DFT (r2SCAN) gives Ca2Y3NpN6 (C2/m, No. 12) a computed E_gap of 0.6 eV.
DFT (r2SCAN) predicts that Ti2Zn5Sn (Pbam, No. 55) (remark: metallic, and in good metals electrons carry most of the heat) has a Pugh ratio (K/G) of 1.64, a compressional wave velocity of 5.25 km/s, a transverse acoustic velocity of 3.04 km/s, a mean sound speed of 3.38 km/s, a ΘD of 403 K and a theoretical minimum κL of 1.0 W/(m·K).
DFT (r2SCAN) predicts that Ti3Ni2Pt (P2/m, No. 10) has a density of states at the Fermi level with spin-orbit coupling of 0.83 per eV per atom and a cohesive energy Ec including the spin-orbit interaction of 5.27 eV atom⁻¹.
r2SCAN+rVV10 predicts that Li3Y2NpTe6 (C2/m, No. 12) has a mean atomic volume of 29 A^3/atom.
DFT (r2SCAN) predicts that the 193Ir Mössbauer resonance in Na3Ag2IrO6 (C2/m, No. 12) has an isomer shift (IS) at the Ir site relative to Ir metal of 0.74 mm/s.
DFT (r2SCAN) gives Y6AgAl3 (P21/m) a mean atomic volume of 25 A^3/atom.
r2SCAN+rVV10 predicts that K2MoOS3 (Pnma, No. 62) has a 3p orbital population per K atom (occupied states) of 6.0, a VBM-referenced center of mass of the occupied K 3p partial DOS of -12.67 eV, a 4d orbital population per Mo atom (occupied states) of 4.5, a VBM-referenced center of mass of the occupied Mo 4d partial DOS of -3.57 eV, a 2p orbital population per O atom (occupied states) of 4.7 and a VBM-referenced center of mass of the occupied O 2p partial DOS of -3.45 eV.
hybrid DFT (HSE06) predicts that Ag6Si2O7 (P2_1, No. 4) has a computed E_gap of 1.5 eV.
DFT (r2SCAN) gives Mg2Pd9Te (P4/mmm, No. 123) a mean interband ε″ (800–2500 nm) of 46.
r2SCAN+rVV10 predicts that SrCuTaS4 (P2_1/m, No. 11) has an electron band mass of 2.00 m0.
DFT (r2SCAN) predicts that SrPd6Sn4 (P-6m2) has a reflectance (λ = 450 nm) of 50 %, a reflectance (λ = 550 nm) of 52 %, a reflectance (λ = 633 nm) of 52 % and a reflectance (λ = 650 nm) of 53 %.
r2SCAN+U predicts that Na2InCrF8 (Cmmm) has a spin splitting between the valence band edges of 2.05 eV and a fully spin-polarised energy range at the bottom of the conduction band of 0.18 eV.
r2SCAN+U+rVV10 predicts that NiAl2Br8 (C2/c) has a mean atomic volume of 29 A^3/atom.
DFT (r2SCAN) gives Y2PdPt9 (P4/mmm, No. 123) a 4d orbital population per Y atom (occupied states) of 2.2, an occupied Y 4d band centre relative to EF of -3.54 eV, a 4d orbital population per Pd atom (occupied states) of 9.3, an occupied Pd 4d band centre relative to EF of -2.53 eV, a 5d orbital population per Pt atom (occupied states) of 9.0 and an occupied Pt 5d band centre relative to EF of -3.14 eV.
DFT (r2SCAN) gives Rb3AuF8 (P6_3mc, No. 186) a ΔEf of -2.1 eV atom⁻¹.
r2SCAN+rVV10 gives In2S3 (Cmc2_1, No. 36) a ⟨V_Bader⟩(In) of 17.0 Å^3 and a ⟨V_Bader⟩(S) of 28.4 Å^3.
DFT (r2SCAN) gives SrNiZn2Ga (P4/mmm, No. 123) an interband ε2 at 0.5 eV of 7.5, an interband ε2 at 0.75 eV of 5.9, an interband ε2 at 1 eV of 9.1, an interband ε2 at 1.25 eV of 16, an interband ε2 at 1.5 eV of 17 and an interband ε2 at 2 eV of 21.
hybrid DFT (HSE06) predicts that LaAgSnSe3 (Cmcm, No. 63) has a computed E_gap of 1.7 eV.
DFT (r2SCAN) gives Sc6In2B (Fm-3m, No. 225) a ⟨V_Bader⟩(Sc) of 14.0 Å^3, a ⟨V_Bader⟩(In) of 42.4 Å^3 and a ⟨V_Bader⟩(B) of 20.6 Å^3.
DFT (r2SCAN) gives CmAg5 (F-43m, No. 216) a lightness in the CIE L*a*b* color space of 83, a CIELAB a* (+ red, − green) of 0.00, a yellowness (b*) of 8 and a chroma (C*ab) of 8.
DFT (r2SCAN) predicts that BaCu3 (P6_3/mmc, No. 194) has a reflectance (λ = 450 nm) of 51 %, a reflectance (λ = 550 nm) of 50 %, a reflectance (λ = 633 nm) of 58 % and a reflectance (λ = 650 nm) of 60 %.
hybrid DFT (HSE06) gives Li4CdZnSn2 (P-4m2, No. 115) a computed band gap in the presence of spin-orbit coupling of 0.00 eV.
DFT (r2SCAN) predicts that Mn3CoRh2As3 (Amm2, No. 38) has a shear modulus of 54.0 GPa, a tensile modulus of 141 GPa, a Poisson ratio of 0.31, a ρ of 8.35 g/cm³, a bulk modulus of elasticity of 123 GPa and a Ranganathan–Ostoja-Starzewski anisotropy index of 0.11.
DFT (r2SCAN) gives CuPdSe2 (P-1) a ⟨V_Bader⟩(Cu) of 13.0 Å^3, a ⟨V_Bader⟩(Pd) of 20.0 Å^3 and a ⟨V_Bader⟩(Se) of 25.2 Å^3.
DFT (r2SCAN) gives PbPdTeO6 (P-31c) an electron band mass of 2.20 m0.
DFT (r2SCAN) predicts that La2YCoIn (P4/mmm, No. 123) has a mean interband ε″ (800–2500 nm) of 38.
DFT (r2SCAN) gives Ti5WPd4 (P4/mmm, No. 123) a total spin magnetic moment with spin-orbit coupling of 1.30 μB per formula unit.
DFT (r2SCAN) gives Sc6PdTe2 (P-62m, No. 189) a shear modulus of 35.8 GPa, a tensile modulus of 93.1 GPa, a Poisson ratio of 0.30, a ρ of 5.24 g/cm³, a bulk modulus of elasticity of 77.4 GPa and a Ranganathan–Ostoja-Starzewski anisotropy index of 0.79.
DFT (r2SCAN) predicts that BaSr2TeO6 (P2_1/c, No. 14) has an Eg (r2SCAN, no SOC) of 3.90 eV. When BaSr2TeO6 (phase not stated) is measured, the optical gap is 5.11 eV (powder, doped with Dy3+, x = 0.10, diffuse reflectance Tauc plot).
r2SCAN+U predicts that Tl2MgNiF6 (Fm-3m) has a magnetic moment of 0.0 μB per atom.
DFT (r2SCAN) predicts that Ag2AuZn (P4/mmm, No. 123) has a 4d orbital population per Ag atom (occupied states) of 9.9, an occupied Ag 4d band centre relative to EF of -5.05 eV, a 5d orbital population per Au atom (occupied states) of 9.8, an occupied Au 5d band centre relative to EF of -4.76 eV, a 3d orbital population per Zn atom (occupied states) of 10 and an occupied Zn 3d band centre relative to EF of -7.76 eV.
r2SCAN+rVV10 predicts that BaNd2S4 (Pnma, No. 62) has a bulk modulus of 46 GPa.